## α-cristobalite SiO2(101) slab terminated by single silanols at a coverage of 4.9 nm⁻², reaction O-H* + RuCp2 → O-Ru(C5H5)* + CpH (RuCp2 = bis(cyclopentadienyl)ruthenium), 1.63 nm² surface unit cell, gas-phase pressure of 10 Pa
transition-state theory on optB88-vdW//r2SCAN+rVV10 results
remark: r2SCAN+rVV10 missed its lab check on sticking probabilities
Arrhenius activation energy of the reaction from the adsorbed state at 250 °C: 1.60 eV
common logarithm of the forward reaction rate coefficient (per second, from the adsorbed state) at 250 °C: -3.0
log10 of the rate constant of the reverse reaction in s⁻¹ at 250 °C: 7.8
log10 of the forward turnover frequency in s⁻¹ at 250 °C, neglecting the reverse reaction: -7.6